Computed values

Formula & Symmetry & System & Theory & Remark & Hf-177 isotropic HFCC [MHz] & Axial part (A∥ − A_iso)/2 of the ¹⁷⁷Hf hyperfine tensor [MHz] \\
\hline
monoclinic HfO2 & P21/c & W on Hf's site, charge -2, spin 1, about C1 symmetry, nucleus: Hf with 7 O at 2.04 to 2.32 Å, 2.87 Å from the atom with the most spin & hybrid DFT (HSE06) & hardly checked against measurements for such a metal; this charge is never the stable one; the isotropic part lacks core polarization & -19.3 & -1.12 \\